First-principles data

ScMn2 in Fd-3m (on the lattice of ScOs2) was studied in DFT-PBEsol, where its mean nearest-neighbor separation equals 2.736 Å and its mean Mn-site bond distance (CN = 6) equals 2.587 Å.

CdCaPH in P63mc ((0001) in-plane biaxial strain of +2%, no out-of-plane cell relaxation) was studied in hybrid DFT (HSE06), where its mean nearest-neighbor separation equals 2.235 Å, its shortest P nearest-neighbour distance equals 2.615 Å and its longest P bond length in the first coordination shell equals 2.615 Å.